Computed values

* CdS in P63/mmc, +2% uniaxial strain along [11-20], other dimensions held: HSE06@PBE theoretical min. direct gap 1.527 eV; vs experiment: unstrained CdS (wurtzite, P63mc): band gap = 2.5 eV (bulk)
* AlPO4 in I-4, +2.4% uniaxial strain along [110], other dimensions held: HSE06@PBE theoretical min. direct gap 7.468 eV